First-principles data

[DFT (r2SCAN)] Ge5CdSe4Te2 [Pmm2, #25]: volume = 24.3 Å³/atom
[DFT (r2SCAN)] Sb2S3, freestanding sheet, constrained to the Sb2Se3 lattice: mean distance to the nearest neighbour = 2.507 Å, height between the outermost atoms = 4.828 Å, mean distance from the S site to its first shell of neighbours = 2.792 Å